| compound | case | functional | remark | passivation reaction energy referenced to F2 molecules, with the Fermi level at mid-gap of amorphous InGaZnO4 (negative = exothermic) [eV] | passivation energy relative to HF less 1/2 H2, E_F at midgap of amorphous InGaZnO4 (negative if exothermic) [eV] |
|---|---|---|---|---|---|
| N on O's site with added F near the interface of amorphous SiO2 on amorphous InGaZnO4 | 3.0 Å into the amorphous InGaZnO4 from interface 1 | r2SCAN | one site in one model; includes a wider rearrangement of the stack; an unsure charge correction; its depth differs with its charge; not checked against measurements | -2.96 | -0.14 |